First-principles data

Formula & Case & Functional & Remark & Result \\
\hline
monoclinic Ga$_{2}$O$_{3}$ & Ga vacancy neighboring a F-for-O substitution (VGa–FO), on the Ga site with 4 O neighbours at a mean 1.84 Å and the O site with 3 Ga neighbours at a mean 1.91 Å, net spin 1 μB at charge -1 and 0 μB at charge -2, in a metastable form at charge -2 & HISS & the host also self-traps holes; such values missed their lab check & emission linewidth at 0 K for hole capture by the -2 charge state 0.60 eV \\
amorphous In-Ga-Zn oxide (In:Ga:Zn = 3:1:1) & O atom (of a hydroxyl; neighbours Ga at 1.88 Å (which has 4 O), Zn at 2.15 Å (5 O), In at 2.32 Å (6 O); H at 1.023 Å; 1.02 Å from the defect) at interstitial H (charge +1; as a hydroxyl; nearest metals In at 2.5 Å, Ga at 2.6 Å, Zn at 2.6 Å, In at 2.6 Å and In at 2.7 Å) & r²SCAN ΔSCF & a learned potential made the glass; without the cell's charged background, about 0.2 eV higher per unit of positive charge & O 1s chemical shift in binding energy, referenced to the average of all O sites in the defect-free film 1.19 eV \\
clean (110) surface of tantalum & surface Ta atom (bonded to 10 Ta, and to Ru of the adsorbate; 0.1 Å above the adsorbate-free surface's top heavy atom; one of 2 alike) beside the adsorbed product of the step RuCp2 → Ru(C5H5)* + C5H5*, coverage 0.81 per nm² & PBEsol ΔSCF on r²SCAN+rVV10 geometries & its lab check passed, but had no case like this; the product may have lower forms & BE(Ta 4f7/2) relative to the Fermi edge with single-line experimental calibration 22.15 eV; binding energy offset of the tantalum 4f7/2 photoemission peak from the substrate's own peak 0.58 eV \\
clean InAs(001)-β2(2×4) & reaction H2S(g) → SH* + H* (dissociative adsorption) at the two atoms of one dimer (bare As and bare As), the dimer is a top one, 2.96 nm² cell & HSE06-D3(BJ)//r²SCAN+rVV10 & r2SCAN+rVV10 missed its lab check on barriers; the saddle may be that of another motion & energy barrier measured from an intermediate 1.53 eV; ΔE‡ measured from the infinitely separated reactants 0.57 eV; ΔE‡_rev (referenced to an intermediate) 0.95 eV \\